Computed values

Calculations on the dissociation of TaF<sub>2</sub>(NH<sub>2</sub>)⁺ into TaF<sub>2</sub>⁺ and NH<sub>2</sub> in the gas phase with ωB97M-V//ωB97X-D3(BJ) (remark: not checked against measurements) yield an energy change on dissociation at 0 K of 5.43 eV.

Calculations on SnHF⁺ → SnF⁺ + H (gas phase) with ωB97M-V//ωB97X-D3(BJ) (remark: not checked against measurements) yield an energy change on dissociation at 0 K of 0.40 eV.

With ωB97M-V//ωB97X-D3(BJ), we obtain for the gas-phase dissociation CHF=CH⁺ (rearranged) → CHF + CH⁺ (parent molecule: 2-fluorovinyl radical) (remark: not checked against measurements) an energy change on dissociation at 0 K of 8.45 eV.

With ωB97M-V//ωB97X-D3(BJ), we obtain for cleavage of free SiClBr<sub>2</sub>⁺ into SiClBr and Br with the charge retained on the Br fragment (remark: not checked against measurements) an energy change on dissociation at 0 K of 6.07 eV.

With ωB97M-V//ωB97X-D3(BJ), we obtain for NO⁺ formation by elimination of neutral Co(CO)<sub>2</sub>(PH<sub>3</sub>) from gas-phase Co(CO)<sub>2</sub>(NO)(PH<sub>3</sub>)⁺ (remark: not checked against measurements; spin-contaminated) an energy change on dissociation at 0 K of 4.00 eV.

With ωB97M-V//ωB97X-D3(BJ), we obtain for the gas-phase reaction OsBr<sub>2</sub>⁻ → OsBr⁻ + Br (remark: not checked against measurements; includes a large, rough spin-orbit shift) an energy change on dissociation at 0 K of 4.57 eV.

Calculations on the gas-phase dissociation SiHCl2I⁺ → SiHCl2⁺ + I with ωB97M-V//ωB97X-D3(BJ) (remark: not checked against measurements) yield an energy change on dissociation at 0 K of 1.12 eV.

Calculations on the gas-phase dissociation Mg(allyl)2⁻ (rearranged) → Mg(allyl) + allyl⁻ with ωB97M-V//ωB97X-D3(BJ) (remark: not checked against measurements) yield an energy change on dissociation at 0 K of 2.02 eV.

With ωB97M-V//ωB97X-D3(BJ), we obtain for the gas-phase dissociation Zn(CH2Ph)Cl⁺ → ZnCl + CH2Ph⁺ (remark: not checked against measurements) an energy change on dissociation at 0 K of 1.64 eV.

With ωB97M-V//ωB97X-D3(BJ), we obtain for the gas-phase dissociation ZrCl3(NEtMe)⁻ → ZrCl2(NEtMe)⁻ + Cl (remark: not checked against measurements) an energy change on dissociation at 0 K of 5.30 eV.

With ωB97M-V//ωB97X-D3(BJ), we obtain for CO⁺ formation by elimination of neutral Ru(CO)<sub>4</sub> from gas-phase Ru(CO)<sub>5</sub>⁺ (remark: not checked against measurements) an energy change on dissociation at 0 K of 8.10 eV.

With ωB97M-V//ωB97X-D3(BJ), we obtain for the gas-phase reaction HfS<sub>2</sub>⁻ → HfS⁻ + S (remark: not checked against measurements) an energy change on dissociation at 0 K of 5.83 eV.